Simulation summary

formula & space group & method & remark & magnetic moment [μB per atom] \\
\hline
Pb2PoS & P63/mmc & r2SCAN+rVV10 & - & 0.0 \\
PbNi4O8 & P-1 & HSE & the magnetic order is undecided & 0.0 \\